Simulation summary

HSE06 predicts that tetragonal SrCaMn2Bi2H2 (space group P4mm) has a highest Γ-point phonon frequency without LO–TO splitting (HSE06) of 838 cm⁻¹, a maximum IR mode intensity calculated with HSE06 of 6437 km/mol per formula unit, a HSE06 total integrated infrared absorption intensity per unit volume of 73.52 km/mol per Å³, a fraction of the total IR intensity in the strongest line (HSE06) of 50 % and a frequency ω of the mode with the highest IR intensity at the HSE06 level of 777 cm⁻¹. HSE06 predicts that Ba2LaAs2Cl (space group P-3m1) has a highest Γ-point phonon frequency without LO–TO splitting (HSE06) of 176 cm⁻¹, a maximum IR mode intensity calculated with HSE06 of 1140 km/mol per formula unit, a HSE06 total integrated infrared absorption intensity per unit volume of 9.16 km/mol per Å³, a fraction of the total IR intensity in the strongest line (HSE06) of 61 % and a frequency ω of the mode with the highest IR intensity at the HSE06 level of 120 cm⁻¹.